With r2SCAN's bands fitted to HSE06's (with spin-orbit coupling), we obtain for Ag2HgSiTe4 (Pc) a band gap of the bands used, in HSE06 with spin-orbit coupling of 0.92 eV. With r2SCAN's bands fitted to HSE06's (with spin-orbit coupling), we obtain for PbS₅ (P2₁/m) (temperature: 300, bands: hse06, carriers: holes, doping: 19) a band gap of the bands used, in HSE06 with spin-orbit coupling of 0.67 eV. Calculations on BiRuTe (P2₁/c) (temperature: 600, bands: hse06, carriers: holes, doping: 19) with r2SCAN's bands fitted to HSE06's (with spin-orbit coupling) yield a band gap of the bands used, in HSE06 with spin-orbit coupling of 0.72 eV. Calculations on BaCeAs₂ (R3̄m) (temperature: 600, bands: hse06, carriers: holes, doping: 19) with r2SCAN's bands fitted to HSE06's (with spin-orbit coupling) yield a band gap of the bands used, in HSE06 with spin-orbit coupling of 0.92 eV. With r2SCAN's bands fitted to HSE06's (with spin-orbit coupling), we obtain for K₂AuP (Cmcm) (temperature: 600, bands: hse06, carriers: electrons, doping: 19) a band gap of the bands used, in HSE06 with spin-orbit coupling of 1.41 eV. Calculations on Te₅S (C2) (temperature: 600, bands: hse06, carriers: electrons, doping: 19) with r2SCAN's bands fitted to HSE06's (with spin-orbit coupling) yield a band gap of the bands used, in HSE06 with spin-orbit coupling of 0.81 eV. With r2SCAN's bands fitted to HSE06's (with spin-orbit coupling), we obtain for silicon telluride (P1) (temperature: 600, bands: hse06, carriers: electrons, doping: 19) a band gap of the bands used, in HSE06 with spin-orbit coupling of 2.42 eV. With r2SCAN's bands fitted to HSE06's (with spin-orbit coupling), we obtain for LiZrNiIn (F4̄3m) (temperature: 600, bands: hse06, carriers: holes, doping: 19) a band gap of the bands used, in HSE06 with spin-orbit coupling of 0.82 eV. With r2SCAN's bands fitted to HSE06's (with spin-orbit coupling), we obtain for HgAsP (P41212) (temperature: 600, bands: hse06, carriers: electrons, doping: 19) a band gap of the bands used, in HSE06 with spin-orbit coupling of 1.29 eV. With r2SCAN's bands fitted to HSE06's (with spin-orbit coupling), we obtain for HgZnSeS (R3m) a band gap of the bands used, in HSE06 with spin-orbit coupling of 1.23 eV. Calculations on Y3InTe6 (Cmc21) (temperature: 900, bands: hse06, carriers: holes, doping: 19) with r2SCAN's bands fitted to HSE06's (with spin-orbit coupling) yield a band gap of the bands used, in HSE06 with spin-orbit coupling of 1.27 eV. With r2SCAN's bands fitted to HSE06's (with spin-orbit coupling), we obtain for TlAu₂InTe₄ (I222) (temperature: 600, bands: hse06, carriers: holes, doping: 19) a band gap of the bands used, in HSE06 with spin-orbit coupling of 0.75 eV. Calculations on Cu4CdZnO8 (I-4m2) with r2SCAN's bands fitted to HSE06's (with spin-orbit coupling) yield a band gap of the bands used, in HSE06 with spin-orbit coupling of 2.35 eV. With r2SCAN's bands fitted to HSE06's (with spin-orbit coupling), we obtain for half-Heusler TaCoSn (F-43m) (temperature: 300, bands: hse06, carriers: holes, doping: 19) a band gap of the bands used, in HSE06 with spin-orbit coupling of 1.44 eV. Calculations on ZnSiAsP (I2₁2₁2₁) with r2SCAN's bands fitted to HSE06's (with spin-orbit coupling) yield a band gap of the bands used, in HSE06 with spin-orbit coupling of 1.77 eV. Calculations on thallium indium diselenide (R3m) (temperature: 300, bands: hse06, carriers: electrons, doping: 19) with r2SCAN's bands fitted to HSE06's (with spin-orbit coupling) yield a band gap of the bands used, in HSE06 with spin-orbit coupling of 0.73 eV. Calculations on GaGe₂SbTe₆ (P312) with r2SCAN's bands fitted to HSE06's (with spin-orbit coupling) yield a band gap of the bands used, in HSE06 with spin-orbit coupling of 0.29 eV. Calculations on HgCd₂ZnSb₄ (I2₁2₁2₁) with r2SCAN's bands fitted to HSE06's (with spin-orbit coupling) yield a band gap of the bands used, in HSE06 with spin-orbit coupling of 1.19 eV. Calculations on BaLa₂ZnTe₅ (I4/mcm) (temperature: 900, bands: hse06, carriers: electrons, doping: 19) with r2SCAN's bands fitted to HSE06's (with spin-orbit coupling) yield a band gap of the bands used, in HSE06 with spin-orbit coupling of 0.77 eV. With r2SCAN's bands fitted to HSE06's (with spin-orbit coupling), we obtain for AgCu₂PSe₄ (Pmn2₁) (temperature: 600, bands: hse06, carriers: holes, doping: 19) a band gap of the bands used, in HSE06 with spin-orbit coupling of 1.32 eV. Calculations on TlCuO (P21/m) with r2SCAN's bands fitted to HSE06's (with spin-orbit coupling) yield a band gap of the bands used, in HSE06 with spin-orbit coupling of 1.67 eV. Calculations on In₃SbTe₃ (Cm) (temperature: 600, bands: hse06, carriers: holes, doping: 19) with r2SCAN's bands fitted to HSE06's (with spin-orbit coupling) yield a band gap of the bands used, in HSE06 with spin-orbit coupling of 0.66 eV. Calculations on In₂Ga₂SnTe₄ (C2) (temperature: 600, bands: hse06, carriers: electrons, doping: 19) with r2SCAN's bands fitted to HSE06's (with spin-orbit coupling) yield a band gap of the bands used, in HSE06 with spin-orbit coupling of 1.14 eV. With r2SCAN's bands fitted to HSE06's (with spin-orbit coupling), we obtain for Y3AgCuAuTe6 (P1) a band gap of the bands used, in HSE06 with spin-orbit coupling of 0.70 eV. With r2SCAN's bands fitted to HSE06's (with spin-orbit coupling), we obtain for Ag₃Au₃Ge₁₀P₁₂ (C2) a band gap of the bands used, in HSE06 with spin-orbit coupling of 0.78 eV. Calculations on CsNaSn₂Sb₂ (R3̄m) with r2SCAN's bands fitted to HSE06's (with spin-orbit coupling) yield a band gap of the bands used, in HSE06 with spin-orbit coupling of 0.37 eV. With r2SCAN's bands fitted to HSE06's (with spin-orbit coupling), we obtain for Cu2CdSiTeSe3 (Cm) a band gap of the bands used, in HSE06 with spin-orbit coupling of 1.28 eV. Calculations on Cu3AgP8 (P1) (temperature: 600, bands: hse06, carriers: holes, doping: 19) with r2SCAN's bands fitted to HSE06's (with spin-orbit coupling) yield a band gap of the bands used, in HSE06 with spin-orbit coupling of 1.40 eV. With r2SCAN's bands fitted to HSE06's (with spin-orbit coupling), we obtain for CsKIn₂Sb₈ (P2) (temperature: 600, bands: hse06, carriers: electrons, doping: 19) a band gap of the bands used, in HSE06 with spin-orbit coupling of 1.44 eV. With r2SCAN's bands fitted to HSE06's (with spin-orbit coupling), we obtain for W₅MoTe₁₂ (P6̄2m) (temperature: 900, bands: hse06, carriers: electrons, doping: 19) a band gap of the bands used, in HSE06 with spin-orbit coupling of 1.07 eV. With r2SCAN's bands fitted to HSE06's (with spin-orbit coupling), we obtain for α-boron oxide a band gap of the bands used, in HSE06 with spin-orbit coupling of 8.45 eV. With r2SCAN's bands fitted to HSE06's (with spin-orbit coupling), we obtain for SnGeTe2 (R3m) (temperature: 600, bands: hse06, carriers: electrons, doping: 19) a band gap of the bands used, in HSE06 with spin-orbit coupling of 0.39 eV.